First-principles data

At the r2SCAN meta-GGA level, an O atom (neighbours Zn at 1.86 Å (which has 3 O), Ga at 1.88 Å (3 O), Zn at 1.93 Å (4 O); 2.49 Å from the defect) at an O vacancy (charge +1; the missing O was bonded to 1 Ga and 2 Zn; nearest metals Ga at 1.6 Å, Zn at 2.0 Å, Zn at 2.4 Å, Ga at 2.7 Å and Ga at 2.7 Å) in amorphous InGaZnO4 generated with a cooling rate of 270 K/ps (remark: not checked against measurements; a learned potential made the glass; this form is never the stable one in HSE06) shows a Fermi contact coupling A_iso of ¹⁷O of -78.0 MHz, a ¹⁷O hyperfine coupling Axx (smallest-magnitude principal value) of -66.0 MHz, an intermediate-magnitude ¹⁷O A-tensor principal component of -66.0 MHz and a principal value of A(¹⁷O) with the largest magnitude of -103 MHz. According to r2SCAN+rVV10, the reaction Si-O + H2S → Si-SH + H-O of one molecule with one Si-O bond in non-crystalline SiO2 (initial adsorbate-free structure, one representative bond, r = 1.61 Å, attacked atom Si (neighbors O ×4), leaving atom O (neighbors Si ×2, bond angle 158°)) (remark: a learned potential made the glass) has a partial charge of the attacked silicon from Bader analysis of 3.27 e and a Bader charge on the leaving O atom of -1.64 e.